crystal & space group & case & functional & remark & result \\
\hline
Y2Sb & P4/nmm & (100) surface, 6.6 Å film & LDA & - & density of states within about 0.2 eV of the Fermi energy 1.236 states/eV per atom \\
Co$_{4}$Zn & I4/m & - & HISS & - & net magnetic moment μ 1.37 μ_B/atom \\
Ca$_{3}$Ag$_{2}$Ge$_{4}$ (010) surface & C2/m & t$_{film}$ = 4.4 Å & HSE & doubtful: it includes the strain energy of another functional's geometry & specific surface energy 0.84 J/m^2 \\
Bi$_{3}$Se$_{3}$O & P6$_{3}$/m & neutral vacancy on the Se sublattice (VSe), vs. pure elements, 28 atoms/cell & LDA & doubtful: it includes the strain energy of another functional's geometry & formation enthalpy 1.76 eV \\
Ga$_{2}$AlBAs$_{4}$ (010) surface & Cm & t$_{film}$ = 9.6 Å & LDA & - & electron affinity (EA) 4.43 eV \\
YPt$_{2}$Si & Pnma & - & r²SCAN & - & ΔE$_{f}$ -1.25 eV per atom \\
MgNbPd$_{6}$ & P4/mmm & - & BEEF-vdW & - & density of states within about 0.4 eV of the Fermi energy 0.513 states/eV per atom \\
Ta2NbCr5N4 & P4mm & - & GGA-PBEsol & doubtful & density of states within about 0.4 eV of the Fermi energy 0.410 states/eV per atom; spin polarisation of the electronic states near the Fermi level 6.52 %; max. atomic spin moment m$_{s}$ 1.964 Bohr magnetons \\
SrGeN$_{2}$ (110) surface & I-42d & t$_{film}$ = 6.0 Å & r²SCAN & - & electron affinity (EA) 2.09 eV \\
Rh$_{3}$In & I4/mmm & In-site Zn (ZnIn), 1 out of 8 & r²SCAN & - & density of states within about 0.4 eV of the Fermi energy 0.940 states/eV per atom \\
Nb$_{5}$CrCN$_{5}$ & Pm & Nb-site Hf (HfNb) (site 2 of 5), 1 out of 10 & HISS & not the ground state; doubtful & total magnetic moment per cell 6.211 Bohr magnetons \\
ZrTaCo$_{4}$ & F-43m & Co-site Al (AlCo), 1 out of 16 & GGA-PBEsol & - & substitution energy -0.60 eV \\
Co$_{5}$Pd (110) surface & P4/mmm & t$_{film}$ = 5.4 Å & r²SCAN & - & computed E$_{g}$ 0.00 eV \\
MgCd$_{2}$Ga & Cmcm & - & LDA & - & density of states within about 0.4 eV of the Fermi energy 0.319 states/eV per atom \\
HfAsO4F & C2/m & neutral As interstitial, 28-atom cell, from the pure elements & r²SCAN & - & formation enthalpy 2.54 eV \\
Ba$_{2}$RuZnN & P4/mmm & N-site C (CN), 1 out of 6 & HISS & - & density of states within about 0.4 eV of the Fermi energy 0.481 states/eV per atom \\